delta-tungsten mononitride (11-20), film thickness 10.0 Å | PBE | average nearest-neighbour interatomic distance: 2.154 angstrom | film thickness t from the outermost nuclear positions: 8.476 angstrom | minimum interatomic distance: 2.108 angstrom
Sb2SeTe2 (space group R3m), sheet, 2 layers | LDA (remark: doubtful) | electron affinity χ: 4.37 eV
HgGeSb2 (space group R3m) | revPBE+D3(BJ) | DOS within ~0.4 eV of E_F: 0.343 states/eV per atom
orthorhombic platinum silicide, point defect Pd_Pt, on 1 of 16 sublattice sites | LDA | DOS within ~0.4 eV of E_F: 0.249 states/eV per atom
ZrSi3O8 (100) (space group Cmmm), film thickness 9.1 Å | rigid-ion Morse (force field) | surface energy: 2.02 J/m^2
TiSiC2 (space group P6_3mc) | PBE (remark: doubtful: it includes the strain energy of another functional's geometry) | ΔE_f: -0.11 eV per atom
In3PSb2 (11-20) (space group P3m1), film thickness 4.5 Å | PBE | IP: 5.00 eV
GeBi2Te4 (space group R-3m) | PET-MAD-S 1.6 (machine-learned potential) (remark: doubtful: it includes the strain energy of another functional's geometry) | ΔE_f: -0.21 eV per atom [measured: formation enthalpy -149.8 kJ/mol (298 K, EMF)]
Ni2CoSi6 (space group Immm), point defect Cu_Si (next to 2 Co and 2 Ni), on 1 of 24 sublattice sites | PBEsol | substitutional energy: 0.82 eV
Mn3CdTe4 (10-10) (space group P-3m1), film thickness 11.0 Å | RPBE (remark: not the ground state) | DOS within ~0.2 eV of E_F: 0.565 states/eV per atom | degree of spin polarisation around E_F: 17.48 % | maximum local spin moment: 4.290 μB
ordered Si0.5Ge0.5O2 (010) (space group Cmmm), film thickness 6.2 Å | HSE06@PBE | calculated E_g (direct): 4.074 eV
Mg3Li2As2Se (space group P4/mmm) | PBEsol | DOS within ~0.4 eV of E_F: 0.197 states/eV per atom | Hill-averaged shear modulus G_H: 26.21 GPa | modulus of elasticity (Hill average): 67.69 GPa | c11: 85.50 GPa | c12: 57.94 GPa | c13: 24.97 GPa